First-principles data

DFT (PBE) run on PtNiGeSi in P21/m, No. 11 finished: lattice constant a = 5.478 Å, lattice constant b = 3.551 Å, lattice constant c = 5.987 Å, density = 10.11 g/cm³, mean distance to the nearest neighbour = 2.359 Å, β of the conventional cell = 90.20 °
DFT (PBE) run on Cd3Zn2S4Se in Cm, No. 8 finished: lattice constant a = 7.065 Å, lattice constant b = 4.079 Å, lattice constant c = 17.06 Å